Task: estimate the DFT (r2SCAN) result for an O atom (bonded to 3 Ga; 2.37 Å from the defect) at interstitial H (charge +1; as a hydroxyl; nearest metals Ga at 2.4 Å, Ga at 2.5 Å, Ga at 2.9 Å, Ga at 3.0 Å and Ga at 3.0 Å) in amorphous ternary oxide containing gallium and zinc in a mole ratio of 5 to 1 (remark: not checked against measurements; a learned potential made the glass; without the cell's charged background, about 0.2 eV higher per unit of positive charge; with the core hole its sign may differ).
Answer: initial-state O 1s binding-energy shift (relative to its element's mean in the defect-free film) 0.06 eV and initial-state O 1s binding-energy shift (relative to the same atom without the defect) 0.64 eV

Task: estimate the DFT (r2SCAN) result for an O atom (bonded to 1 Ga and 3 Zn; 3.66 Å from the defect) at interstitial H (charge -1; as H on metal; nearest metals Ga at 1.6 Å, Ga at 2.7 Å, Zn at 2.8 Å, Zn at 3.0 Å and Ga at 3.0 Å) in amorphous Ga-Zn oxide (Ga:Zn = 2:1) (remark: not checked against measurements; a learned potential made the glass; usually not the lowest form at this charge; includes a lasting rearrangement of the glass; without the cell's charged background, about 0.2 eV higher per unit of positive charge; with the core hole its sign may differ).
Answer: initial-state O 1s binding-energy shift (relative to its element's mean in the defect-free film) 0.07 eV and initial-state O 1s binding-energy shift (relative to the same atom without the defect) -0.27 eV

Q: What does DFT (r2SCAN) give for an O atom (bonded to 2 In and 2 Zn; to 3 In and 1 Zn without the defect; 3.65 Å from the defect) at interstitial H (charge -1; as a hydroxyl; nearest metals In at 2.6 Å, In at 2.7 Å, In at 2.7 Å, In at 3.0 Å and In at 3.1 Å) in amorphous In-Zn oxide (In:Zn = 5:1) (remark: not checked against measurements; a learned potential made the glass; it may ionize in a larger cell; metals trap two of the electrons, and in HSE06 such forms are almost never as stable as charge +1; includes a lasting rearrangement of the glass; without the cell's charged background, about 0.2 eV higher per unit of positive charge; with the core hole its sign may differ)?
A: The initial-state O 1s binding-energy shift (relative to its element's mean in the defect-free film) is -0.46 eV and the initial-state O 1s binding-energy shift (relative to the same atom without the defect) is -0.31 eV.

Task: estimate the DFT (r2SCAN) result for an O atom (bonded to 2 In and 2 Ga; 3.59 Å from the defect) at an O vacancy (charge +2; the missing O was bonded to 2 In and 2 Ga; nearest metals In at 2.1 Å, Ga at 2.2 Å, In at 2.2 Å, Ga at 2.5 Å and Ga at 3.7 Å) in amorphous ternary oxide containing indium and gallium in a mole ratio of 2 to 1 (remark: not checked against measurements; a learned potential made the glass; without the cell's charged background, about 0.2 eV higher per unit of positive charge; with the core hole its sign may differ).
Answer: initial-state O 1s binding-energy shift (relative to its element's mean in the defect-free film) 0.43 eV and initial-state O 1s binding-energy shift (relative to the same atom without the defect) -0.17 eV

Q: What does DFT (r2SCAN) give for an O atom (bonded to 2 Ga and 1 Zn; 2.56 Å from the defect) at an O vacancy holding two H (charge 0; as two H on metals; the missing O was bonded to 3 In and 1 Ga; nearest metals Ga at 1.9 Å, In at 2.3 Å, In at 2.4 Å, In at 2.8 Å and Zn at 3.3 Å) in low-density amorphous structure of InGaZnO4 at 5.53 grams per cubic centimetre (remark: not checked against measurements; a learned potential made the glass; includes a lasting rearrangement of the glass; with the core hole its sign may differ)?
A: The initial-state O 1s binding-energy shift (relative to its element's mean in the defect-free film) is -0.01 eV and the initial-state O 1s binding-energy shift (relative to the same atom without the defect) is -0.27 eV.

Q: What does DFT (r2SCAN) give for an O atom (bonded to 1 In and 2 Zn; 3.01 Å from the defect) at an O vacancy (charge 0; the missing O was bonded to 2 In and 2 Zn; nearest metals In at 1.7 Å, Zn at 2.1 Å, Zn at 2.4 Å, In at 2.6 Å and Zn at 3.2 Å) in amorphous ternary oxide containing indium and zinc in a mole ratio of 1 to 2 (remark: not checked against measurements; a learned potential made the glass; it may ionize in a larger cell; with the core hole its sign may differ)?
A: The initial-state O 1s binding-energy shift (relative to its element's mean in the defect-free film) is -0.12 eV and the initial-state O 1s binding-energy shift (relative to the same atom without the defect) is 0.18 eV.

Q: What does DFT (r2SCAN) give for an O atom (bonded to 3 Ga; 3.62 Å from the defect) at interstitial H (charge -1; as H on metal; nearest metals Ga at 1.6 Å, Ga at 2.3 Å, Ga at 2.4 Å, Ga at 2.9 Å and In at 3.2 Å) in amorphous ternary oxide containing indium and gallium in a mole ratio of 1 to 5 (remark: not checked against measurements; a learned potential made the glass; usually not the lowest form at this charge; without the cell's charged background, about 0.2 eV higher per unit of positive charge; with the core hole its sign may differ)?
A: The initial-state O 1s binding-energy shift (relative to its element's mean in the defect-free film) is -0.01 eV and the initial-state O 1s binding-energy shift (relative to the same atom without the defect) is 0.17 eV.

Q: What does DFT (r2SCAN) give for an O atom (bonded to 1 Ga and 3 Zn; to 1 Ga and 2 Zn without the defect; 3.98 Å from the defect) at interstitial H (charge +1; as a hydroxyl; nearest metals Zn at 2.3 Å, Zn at 2.4 Å, Zn at 2.5 Å, Zn at 2.6 Å and In at 2.8 Å) in amorphous 1:3:6 indium-gallium-zinc oxide (remark: not checked against measurements; a learned potential made the glass; includes a lasting rearrangement of the glass; without the cell's charged background, about 0.2 eV higher per unit of positive charge; with the core hole its sign may differ)?
A: The initial-state O 1s binding-energy shift (relative to its element's mean in the defect-free film) is 0.78 eV and the initial-state O 1s binding-energy shift (relative to the same atom without the defect) is 0.89 eV.

Q: What does DFT (r2SCAN) give for an O atom (bonded to 2 In and 1 Ga; 2.79 Å from the defect) at interstitial H (charge -1; as H on metal; nearest metals Ga at 1.6 Å, In at 2.4 Å, In at 3.1 Å, In at 3.3 Å and Ga at 3.6 Å) in amorphous ternary oxide containing indium and gallium in a mole ratio of 3 to 1 (remark: not checked against measurements; a learned potential made the glass; usually not the lowest form at this charge; includes a lasting rearrangement of the glass; without the cell's charged background, about 0.2 eV higher per unit of positive charge; with the core hole its sign may differ)?
A: The initial-state O 1s binding-energy shift (relative to its element's mean in the defect-free film) is 0.38 eV and the initial-state O 1s binding-energy shift (relative to the same atom without the defect) is 0.14 eV.

Q: What does DFT (r2SCAN) give for an O atom (bonded to 3 Zn; to 4 Zn without the defect; 2.07 Å from the defect) at interstitial H (charge -1; as a hydroxyl; nearest metals Zn at 2.4 Å, Zn at 2.4 Å, Zn at 2.5 Å, Zn at 2.6 Å and Zn at 2.6 Å) in amorphous ternary oxide containing indium and zinc in a mole ratio of 1 to 5 (remark: not checked against measurements; a learned potential made the glass; it may ionize in a larger cell; metals trap two of the electrons, and in HSE06 such forms are almost never as stable as charge +1; includes a lasting rearrangement of the glass; without the cell's charged background, about 0.2 eV higher per unit of positive charge; with the core hole its sign may differ)?
A: The initial-state O 1s binding-energy shift (relative to its element's mean in the defect-free film) is -0.51 eV and the initial-state O 1s binding-energy shift (relative to the same atom without the defect) is 0.11 eV.

Q: What does DFT (r2SCAN) give for an O atom (neighbours Ga at 1.85 Å (which has 4 O), Ga at 1.92 Å (4 O), Ga at 1.94 Å (5 O)) in amorphous ternary oxide containing indium and gallium in a mole ratio of 1 to 2 (undefected host, quenched structure no. 6) (remark: not checked against measurements; a learned potential made the glass)?
A: The initial-state O 1s binding-energy shift (relative to its element's mean in the defect-free film) is 0.27 eV.

Task: estimate the DFT (r2SCAN) result for an O atom (bonded to 2 In and 2 Zn; 3.03 Å from the defect) at an O vacancy with one H 3.6 Å away (charge -1; as H on metal; the missing O was bonded to 1 In and 3 Zn; the metals nearest to the vacant site are In at 2.0 Å, Zn at 2.1 Å, In at 2.4 Å, In at 2.6 Å and Zn at 3.1 Å) in amorphous ternary oxide containing indium and zinc in a mole ratio of 1 to 1 (remark: not checked against measurements; a learned potential made the glass; it may ionize in a larger cell; metals trap two of the electrons, and in HSE06 such forms are almost never as stable as charge +1; without the cell's charged background, about 0.2 eV higher per unit of positive charge; with the core hole its sign may differ).
Answer: initial-state O 1s binding-energy shift (relative to its element's mean in the defect-free film) 0.24 eV and initial-state O 1s binding-energy shift (relative to the same atom without the defect) 0.11 eV

Task: estimate the DFT (r2SCAN) result for an O atom (bonded to 2 In and 1 Zn; 3.67 Å from the defect) at an O vacancy holding two H (charge +2; as one H on metal and a hydroxyl; the missing O was bonded to 1 In, 2 Ga and 1 Zn; nearest metals Ga at 1.8 Å, Ga at 2.3 Å, In at 2.4 Å, Zn at 2.8 Å and Ga at 3.4 Å) in amorphous 2:3:1 indium-gallium-zinc oxide (remark: not checked against measurements; a learned potential made the glass; without the cell's charged background, about 0.2 eV higher per unit of positive charge; with the core hole its sign may differ).
Answer: initial-state O 1s binding-energy shift (relative to its element's mean in the defect-free film) -0.46 eV and initial-state O 1s binding-energy shift (relative to the same atom without the defect) 0.10 eV

Task: estimate the DFT (r2SCAN) result for an O atom (bonded to 1 Ga and 3 Zn; 3.37 Å from the defect) at an O vacancy holding one H (charge +1; as H on metal; the missing O was bonded to 2 Ga and 1 Zn; nearest metals Zn at 1.9 Å, Ga at 2.0 Å, Ga at 2.4 Å, Zn at 3.2 Å and Ga at 3.3 Å) in amorphous ternary oxide containing gallium and zinc in a mole ratio of 1 to 2 (remark: not checked against measurements; a learned potential made the glass; without the cell's charged background, about 0.2 eV higher per unit of positive charge; with the core hole its sign may differ).
Answer: initial-state O 1s binding-energy shift (relative to its element's mean in the defect-free film) 0.40 eV and initial-state O 1s binding-energy shift (relative to the same atom without the defect) 0.15 eV

Task: estimate the DFT (r2SCAN) result for an O atom (bonded to 1 In, 1 Ga and 2 Zn; 2.65 Å from the defect) at an O vacancy with one H 2.0 Å away (charge -1; as H on metal; the missing O was bonded to 1 In and 2 Ga; the metals nearest to the vacant site are Ga at 1.5 Å, In at 1.6 Å, Ga at 2.3 Å, Ga at 3.3 Å and Zn at 3.6 Å) in amorphous 1:4:1 indium-gallium-zinc oxide (remark: not checked against measurements; a learned potential made the glass; metals trap two of the electrons, and in HSE06 such forms are almost never as stable as charge +1; without the cell's charged background, about 0.2 eV higher per unit of positive charge; with the core hole its sign may differ).
Answer: initial-state O 1s binding-energy shift (relative to its element's mean in the defect-free film) -0.20 eV and initial-state O 1s binding-energy shift (relative to the same atom without the defect) -0.28 eV

Task: estimate the DFT (r2SCAN) result for an O vacancy holding two H (charge +2) in amorphous 1:3:2 indium-gallium-zinc oxide (remark: not checked against measurements; a learned potential made the glass; without the cell's charged background, about 0.2 eV higher per unit of positive charge; with the core hole its sign may differ; some sites include a lasting rearrangement of the glass).
Answer: initial-state O 1s binding-energy shift (averaged over the O other than a hydroxyl's within 4 Å of the defect, relative to the same atoms without it, mean over 8 sites) 0.19 eV, initial-state O 1s binding-energy shift (averaged over the O other than a hydroxyl's within 4 Å of the defect, relative to the same atoms without it, lowest of 8 sites) 0.06 eV and initial-state O 1s binding-energy shift (averaged over the O other than a hydroxyl's within 4 Å of the defect, relative to the same atoms without it, highest of 8 sites) 0.34 eV

Q: What does DFT (r2SCAN) give for an O atom (bonded to 1 In, 1 Ga and 2 Zn; 3.49 Å from the defect) at interstitial H (charge -1; as H on metal; nearest metals Zn at 1.6 Å, Zn at 1.7 Å, Zn at 2.8 Å, Zn at 2.8 Å and Ga at 3.0 Å) in amorphous In-Ga-Zn oxide (In:Ga:Zn = 2:1:3) (remark: not checked against measurements; a learned potential made the glass; usually not the lowest form at this charge; without the cell's charged background, about 0.2 eV higher per unit of positive charge; with the core hole its sign may differ)?
A: The initial-state O 1s binding-energy shift (relative to its element's mean in the defect-free film) is 0.80 eV and the initial-state O 1s binding-energy shift (relative to the same atom without the defect) is 0.22 eV.

Task: estimate the DFT (r2SCAN) result for an O atom (bonded to 1 Ga and 2 Zn; to 2 Ga and 1 Zn without the defect; 3.38 Å from the defect) at interstitial H (charge -1; as H on metal; nearest metals Ga at 1.6 Å, In at 2.2 Å, Zn at 2.6 Å, Zn at 2.7 Å and Ga at 3.6 Å) in amorphous In-Ga-Zn oxide (In:Ga:Zn = 1:1:2) (remark: not checked against measurements; a learned potential made the glass; usually not the lowest form at this charge; includes a lasting rearrangement of the glass; without the cell's charged background, about 0.2 eV higher per unit of positive charge; with the core hole its sign may differ).
Answer: initial-state O 1s binding-energy shift (relative to its element's mean in the defect-free film) -0.28 eV and initial-state O 1s binding-energy shift (relative to the same atom without the defect) -0.54 eV

Q: What does DFT (r2SCAN) give for an O atom (bonded to 2 Ga and 1 Zn; 3.22 Å from the defect) at interstitial H (charge -1; as a hydroxyl; nearest metals Zn at 2.5 Å, Zn at 2.6 Å, Zn at 3.0 Å, Ga at 3.0 Å and Zn at 3.2 Å) in amorphous ternary oxide containing gallium and zinc in a mole ratio of 1 to 1 (remark: not checked against measurements; a learned potential made the glass; metals trap two of the electrons; without the cell's charged background, about 0.2 eV higher per unit of positive charge; with the core hole its sign may differ)?
A: The initial-state O 1s binding-energy shift (relative to its element's mean in the defect-free film) is -0.05 eV and the initial-state O 1s binding-energy shift (relative to the same atom without the defect) is -0.01 eV.

Q: What does DFT (r2SCAN) give for an O atom (bonded to 2 In, 1 Ga and 1 Zn; to 1 In, 1 Ga and 1 Zn without the defect; 2.70 Å from the defect) at interstitial H (charge -1; as H on metal; nearest metals Zn at 1.6 Å, Ga at 1.8 Å, Ga at 2.6 Å, Ga at 3.2 Å and In at 3.2 Å) in amorphous 1:2:1 indium-gallium-zinc oxide (remark: not checked against measurements; a learned potential made the glass; usually not the lowest form at this charge; includes a lasting rearrangement of the glass; without the cell's charged background, about 0.2 eV higher per unit of positive charge; with the core hole its sign may differ)?
A: The initial-state O 1s binding-energy shift (relative to its element's mean in the defect-free film) is -0.43 eV and the initial-state O 1s binding-energy shift (relative to the same atom without the defect) is -0.36 eV.

Q: What does DFT (r2SCAN) give for an O atom (bonded to 2 In and 1 Ga; to 3 In and 1 Ga without the defect; 3.33 Å from the defect) at an O vacancy with one H 4.1 Å away (charge -1; as H on metal; the missing O was bonded to 3 In and 1 Ga; the metals nearest to the vacant site are In at 1.6 Å, In at 1.7 Å, In at 2.5 Å, In at 3.3 Å and In at 3.4 Å) in amorphous 4:1:1 indium-gallium-zinc oxide (remark: not checked against measurements; a learned potential made the glass; it may ionize in a larger cell; metals trap two of the electrons, and in HSE06 such forms are almost never as stable as charge +1; without the cell's charged background, about 0.2 eV higher per unit of positive charge; with the core hole its sign may differ)?
A: The initial-state O 1s binding-energy shift (relative to its element's mean in the defect-free film) is -0.28 eV and the initial-state O 1s binding-energy shift (relative to the same atom without the defect) is -0.40 eV.

Q: What does DFT (r2SCAN) give for an O atom (bonded to 4 Zn; 2.86 Å from the defect) at an O vacancy with one H 2.3 Å away (charge -1; as H on metal; the missing O was bonded to 2 Ga and 1 Zn; the metals nearest to the vacant site are Ga at 1.6 Å, Ga at 1.8 Å, Zn at 2.5 Å, Zn at 2.9 Å and Zn at 3.3 Å) in amorphous ternary oxide containing gallium and zinc in a mole ratio of 1 to 5 (remark: not checked against measurements; a learned potential made the glass; metals trap two of the electrons, and in HSE06 such forms are almost never as stable as charge +1; without the cell's charged background, about 0.2 eV higher per unit of positive charge; with the core hole its sign may differ)?
A: The initial-state O 1s binding-energy shift (relative to its element's mean in the defect-free film) is -0.08 eV and the initial-state O 1s binding-energy shift (relative to the same atom without the defect) is -0.46 eV.

Q: What does DFT (r2SCAN) give for an O atom (bonded to 1 In and 2 Zn; 3.32 Å from the defect) at an O vacancy holding one H (charge -1; as H on metal; the missing O was bonded to 1 In and 2 Zn; nearest metals Zn at 1.6 Å, Zn at 1.8 Å, In at 1.8 Å, In at 2.8 Å and Zn at 2.8 Å) in amorphous 1:1:4 indium-gallium-zinc oxide (remark: not checked against measurements; a learned potential made the glass; metals trap two of the electrons, and in HSE06 such forms are almost never as stable as charge +1; without the cell's charged background, about 0.2 eV higher per unit of positive charge; with the core hole its sign may differ)?
A: The initial-state O 1s binding-energy shift (relative to its element's mean in the defect-free film) is -0.34 eV and the initial-state O 1s binding-energy shift (relative to the same atom without the defect) is -0.09 eV.

Task: estimate the DFT (r2SCAN) result for an O atom (bonded to 4 Zn; 2.78 Å from the defect) at an O vacancy holding two H (charge 0; as two H on metals; the missing O was bonded to 1 In and 2 Zn; nearest metals Zn at 1.9 Å, In at 2.1 Å, Zn at 2.1 Å, Zn at 2.8 Å and Zn at 3.0 Å) in amorphous 5:1:6 indium-gallium-zinc oxide (remark: not checked against measurements; a learned potential made the glass; includes a lasting rearrangement of the glass; with the core hole its sign may differ).
Answer: initial-state O 1s binding-energy shift (relative to its element's mean in the defect-free film) -0.09 eV and initial-state O 1s binding-energy shift (relative to the same atom without the defect) -0.16 eV

Q: What does DFT (r2SCAN) give for an O atom (bonded to 4 Zn; 2.91 Å from the defect) at interstitial H (charge -1; as a hydroxyl; nearest metals Zn at 2.5 Å, In at 2.5 Å, Zn at 2.6 Å, In at 2.7 Å and Zn at 2.7 Å) in amorphous ternary oxide containing indium and zinc in a mole ratio of 1 to 3 (remark: not checked against measurements; a learned potential made the glass; it may ionize in a larger cell; metals trap two of the electrons, and in HSE06 such forms are almost never as stable as charge +1; without the cell's charged background, about 0.2 eV higher per unit of positive charge; with the core hole its sign may differ)?
A: The initial-state O 1s binding-energy shift (relative to its element's mean in the defect-free film) is -0.28 eV and the initial-state O 1s binding-energy shift (relative to the same atom without the defect) is -0.03 eV.

Q: What does DFT (r2SCAN) give for an O atom (bonded to 3 Ga; 3.02 Å from the defect) at interstitial H (charge -1; as H on metal; nearest metals Ga at 1.5 Å, Ga at 2.4 Å, Ga at 3.1 Å, Ga at 3.2 Å and Ga at 3.3 Å) in a-Ga2O3 (remark: not checked against measurements; a learned potential made the glass; usually not the lowest form at this charge; without the cell's charged background, about 0.2 eV higher per unit of positive charge; with the core hole its sign may differ)?
A: The initial-state O 1s binding-energy shift (relative to its element's mean in the defect-free film) is -0.58 eV and the initial-state O 1s binding-energy shift (relative to the same atom without the defect) is -0.13 eV.

Q: What does DFT (r2SCAN) give for an O atom (bonded to 1 In, 1 Ga and 2 Zn; to 1 Ga and 2 Zn without the defect; 2.80 Å from the defect) at an O vacancy with two H 2.1 and 4.1 Å away (charge +2; as one H on metal and a hydroxyl; the missing O was bonded to 1 In and 2 Ga; the metals nearest to the vacant site are Ga at 2.4 Å, In at 2.5 Å, Ga at 2.6 Å, In at 3.2 Å and In at 3.3 Å) in amorphous In-Ga-Zn oxide (In:Ga:Zn = 3:2:1) (remark: not checked against measurements; a learned potential made the glass; without the cell's charged background, about 0.2 eV higher per unit of positive charge; with the core hole its sign may differ)?
A: The initial-state O 1s binding-energy shift (relative to its element's mean in the defect-free film) is 0.09 eV and the initial-state O 1s binding-energy shift (relative to the same atom without the defect) is 0.27 eV.

Q: What does DFT (r2SCAN) give for an O atom (bonded to 2 In and 1 Zn; to 2 In, 1 Ga and 1 Zn without the defect; 2.67 Å from the defect) at an O vacancy holding two H (charge +2; as one H on metal and a hydroxyl; the missing O was bonded to 2 In and 1 Ga; nearest metals Ga at 1.7 Å, In at 2.3 Å, In at 2.9 Å, In at 3.3 Å and Zn at 3.4 Å) in amorphous 3:1:1 indium-gallium-zinc oxide (remark: not checked against measurements; a learned potential made the glass; includes a lasting rearrangement of the glass; without the cell's charged background, about 0.2 eV higher per unit of positive charge; with the core hole its sign may differ)?
A: The initial-state O 1s binding-energy shift (relative to its element's mean in the defect-free film) is 0.26 eV and the initial-state O 1s binding-energy shift (relative to the same atom without the defect) is -0.24 eV.

Task: estimate the DFT (r2SCAN) result for an O atom (bonded to 3 In; 3.05 Å from the defect) at an O vacancy holding one H (charge +1; as H on metal; the missing O was bonded to 3 In and 1 Ga; nearest metals Ga at 1.9 Å, In at 2.3 Å, In at 2.5 Å, In at 2.8 Å and In at 3.5 Å) in amorphous 10:1:1 indium-gallium-zinc oxide (remark: not checked against measurements; a learned potential made the glass; without the cell's charged background, about 0.2 eV higher per unit of positive charge; with the core hole its sign may differ).
Answer: initial-state O 1s binding-energy shift (relative to its element's mean in the defect-free film) -0.01 eV and initial-state O 1s binding-energy shift (relative to the same atom without the defect) 0.29 eV

Task: estimate the DFT (r2SCAN) result for an O atom (bonded to 3 In and 1 Zn; 2.78 Å from the defect) at an O vacancy with one H 2.2 Å away (charge -1; as H on metal; the missing O was bonded to 3 In and 1 Ga; the metals nearest to the vacant site are Ga at 1.6 Å, In at 2.2 Å, In at 2.5 Å, In at 2.5 Å and Ga at 3.4 Å) in amorphous 2:1:2 indium-gallium-zinc oxide (remark: not checked against measurements; a learned potential made the glass; it may ionize in a larger cell; metals trap two of the electrons, and in HSE06 such forms are almost never as stable as charge +1; without the cell's charged background, about 0.2 eV higher per unit of positive charge; with the core hole its sign may differ).
Answer: initial-state O 1s binding-energy shift (relative to its element's mean in the defect-free film) 0.27 eV and initial-state O 1s binding-energy shift (relative to the same atom without the defect) 0.11 eV